Calculated properties

Q: What does r2SCAN give for Cs2KWF6 [Fm-3m]?
A: The density is 5.168 g/cm³, the mean distance to the nearest neighbour is 2.344 Å, the lattice constant a is 9.184 Å and the mean distance from the K site to its 6 nearest neighbours is 2.536 Å.

Q: What does PBEsol give for Ca3Ta2O8 [R-3m]?
A: The volume is 14 Å³/atom.

Task: estimate the r2SCAN result for NaY2AgSe4 [No. 10] (-1% [010] uniaxial strain).
Answer: volume 25 Å³/atom

Task: estimate the LDA result for Sr2IrRuFe2Si4 [No. 21].
Answer: magnetic moment 0.0 μB/atom

Q: What does HSE06 give for ZrGaCd2 [No. 139] (with the lattice vectors of ZrGaTl2) (remark: without LO-TO splitting)?
A: The highest zone-center phonon is 163 cm-1.

Task: estimate the HISS result for Pt3In4 [R-3m].
Answer: calculated band gap 0.0 eV

Q: What does HSE06 give for In3Al2P4As [No. 160]?
A: The electron effective mass is 0.12 m_e.

Q: What does PBEsol give for PdPtS2 [I4122]?
A: The volume is 18 Å³/atom.

Q: What does r2SCAN give for CoAu3 [No. 123] (remark: not the ground state)?
A: The lowest optical phonon at the zone centre (negative if imaginary) is 54.69 cm⁻¹.

Task: estimate the LDA result for Cs2SrOsO6 [Fm-3m] (remark: doubtful).
Answer: hole mass (harmonic mean over directions) 3.714 m_e

Task: estimate the PBEsol result for In2AlPSb2 [No. 8] (under 1 GPa pressure) (remark: without LO-TO splitting).
Answer: highest zone-center phonon 414 cm-1

Q: What does PBEsol give for Ca3SeC3 [Cmmm] (+1.5% uniaxial strain along [010], other dimensions held)?
A: The energy relative to the unstrained cell is 2.248 meV/atom and the uniaxial stress, positive in tension is 2.396 GPa.

Task: estimate the HSE06+D3 result for Al2SeSBr2 [No. 2] (with the lattice vectors of Al2SeSCl2).
Answer: mean distance to the nearest neighbour 2.279 Å and mean distance from the Br site to its first shell of neighbours 2.244 Å

Q: What does r2SCAN give for Zr2Co2Ag [No. 71] (+1.5% isotropic strain within the (001) plane)?
A: The longest distance from Ag to its first shell of neighbours is 2.680 Å and the strain normal to the (001) plane is -1.551 %.

Task: estimate the vdW-DF3-opt1 result for HfTiZn2 [No. 225].
Answer: formation energy -0.2 eV/atom

Q: What does rev-vdW-DF2 give for BaCa2P2 [No. 164]?
A: The volume is 31 Å³/atom.